DFT results

With HSE06 ΔSCF on r2SCAN+rVV10 geometries, we obtain for a surface Mg atom (bonded to 5 O, and to Cl of the adsorbate; 0.1 Å above the adsorbate-free surface's top heavy atom) beside intact adsorbed AlMe2Cl on bare MgO(100) (coverage 0.71 per nm²) (remark: its lab check passed, but had no case like this; its calibration, in a metal, may not carry over) a BE(Mg 2p3/2) relative to E_vac of the surface prior to adsorption (single-line experimental calibration) of 53.81 eV.